First-principles data

According to r2SCAN, TiIr$_{2}$Si$_{2}$ [P$\bar{3}$m1, #164] has a D$_{calc}$ of 10.68 g/cm^3, an energy of cohesion of 6.37 eV atom⁻¹ and a D(E$_{F}$) of 0.158 per eV per atom.
At the PBE level, NaI [P6$_{3}$/mmc, #194] shows a D$_{calc}$ of 2.94 g/cm^3, a ΔE vs. competing phases of 26 meV atom⁻¹ and an energy of cohesion of 2.45 eV atom⁻¹. When NaI (Fm-3m) is measured, the density is 3.67 g/cm³ (undoped) and the cohesive energy is 121 kcal/mol (heat of vaporization).